Calculated properties

formula  symmetry  functional  heat of formation [eV per atom]  experiment
BaFe₂AsTe₂  Cmcm  r²SCAN+rVV10  -0.7  -
calcium palladium germanide (Ca₂Pd₂Ge)  Fdd2  r2SCAN  -0.8  -
potassium lead beryllium fluoride (K₂PbBe₂F₈)  R-3m  PBE  -3.0  -
OsO2  Pbcn  r2SCAN  -1.0  OsO2 (P42/mnm): formation enthalpy = -70.4 kcal/mol (298 K)
barium zinc arsenide (BaZnAs)  Immm  r2SCAN  -0.9  -
barium iron oxide (BaFe₂O₄)  C2  r²SCAN+U  -2.1  -
lutetium silver copper sulfide (LuAgCu₄S₄)  P2/m  HSE06  -0.7  -
ZrHgAs2  P-4m2  r2SCAN  -0.3  -
rubidium bismuth bromide (Rb₃BiBr₆)  P2₁/c  r²SCAN+rVV10  -1.6  -
SrAgTeF  P4/nmm  r²SCANh  -2.2  -
nickel manganese fluoride (Ni₃Mn₂F₁₀)  C2/m  PBE  -1.9  -
intermetallic Hf₃TaFe₈  P3m1  r2SCAN  -0.2  -